{"compound": "LaInTeO6", "space_group": "P312", "method": "r2SCAN meta-GGA", "volume per atom [Å³/atom]": 14.4}
{"compound": "Li3V(HPO4)(PO4)(OH)", "space_group": "C2/m", "method": "r²SCAN+U", "hole mass along the b-axis [m0]": 8.3, "effective hole mass along the crystallographic c axis [m0]": 30}
{"compound": "tetragonal AgGaSnSe4", "space_group": "I-4, tetragonal", "method": "r²SCAN+rVV10", "⟨V_Bader⟩(Ag) [Å3]": 23.2, "⟨V_Bader⟩(Ga) [Å3]": 14.7, "⟨V_Bader⟩(Sn) [Å3]": 21.4, "⟨V_Bader⟩(Se) [Å3]": 31.9}
{"compound": "orthorhombic UB2C", "space_group": "Pmma, orthorhombic", "method": "r2SCAN meta-GGA", "ratio of absorption cross-section to particle volume for a small sphere suspended in water at wavelengths of 400 to 700 nm [μm²/μm³]": 15, "ratio of absorption cross-section to particle volume for a small sphere suspended in water at wavelengths of 700 to 1350 nm [μm²/μm³]": 5.7}
{"compound": "monoclinic C14H12ClCuN2O4", "space_group": "C2/c, monoclinic", "method": "r²SCAN+rVV10", "electron effective mass in a direction tilted 3 degrees from the perpendicular to the ab plane [m0]": 2.3, "effective mass mn* for electrons 3° away from the a axis [m0]": 4.7, "electron effective mass along b [m0]": 11}
{"compound": "tetragonal NiIrPt", "space_group": "P4/nmm, tetragonal", "method": "r2SCAN meta-GGA", "Ni 3d orbital occupancy per atom": 8.7, "occupied Ni 3d band centre relative to EF [eV]": -2.08, "Ir 5d orbital occupancy per atom": 7.9, "occupied Ir 5d band centre relative to EF [eV]": -3.71, "Pt 5d orbital occupancy per atom": 9.0, "occupied Pt 5d band centre relative to EF [eV]": -3.44}
{"compound": "monoclinic ordered Hg0.5Cd0.5Se", "space_group": "Cm, monoclinic", "method": "r²SCAN with spin–orbit coupling", "valence-band spin splitting [meV]": 6, "energy separation of the spin-split conduction bands [meV]": 0.00, "spin-splitting coefficient α for conduction electrons [eV Å]": 0.60}
{"compound": "monoclinic La4PtTeSe2", "space_group": "P2/m, monoclinic", "method": "r²SCAN+rVV10", "nearest-neighbour bond length d(La–Pt) [Å]": 2.95, "nearest-neighbour bond length d(La–Se) [Å]": 3.00, "nearest-neighbour bond length d(La–Te) [Å]": 3.16}
{"compound": "orthorhombic Pd5AuP2", "space_group": "Immm, orthorhombic", "method": "r2SCAN meta-GGA", "⟨V_Bader⟩(Pd) [Å3]": 15.7, "⟨V_Bader⟩(Au) [Å3]": 20.8, "⟨V_Bader⟩(P) [Å3]": 12.7}
{"compound": "tetragonal Ca3Y5", "space_group": "P4/mmm, tetragonal", "method": "r2SCAN meta-GGA", "remark": "metallic, and in good metals electrons carry most of the heat", "Pugh's ductility index (B/G)": 1.41, "longitudinal acoustic velocity [km s⁻¹]": 4.18, "shear wave velocity [km s⁻¹]": 2.52, "Debye velocity [km s⁻¹]": 2.79, "characteristic Debye temperature Θ [K]": 250, "glass limit of κ_lat [W m-1 K-1]": 0.46}
{"compound": "tetragonal SrPd4Te2", "space_group": "P4_2/mnm, tetragonal", "method": "r2SCAN meta-GGA", "Im ε_inter at ħω = 3 eV": 8.4, "Im ε_inter at ħω = 5 eV": 5.8}
{"compound": "orthorhombic Lu2WO6", "space_group": "P2_12_12_1, orthorhombic", "method": "r²SCAN with spin–orbit coupling", "valence-band spin splitting [meV]": 0.00, "linear spin-splitting coefficient for holes [eV Å]": 0.06, "energy separation of the spin-split conduction bands [meV]": 57}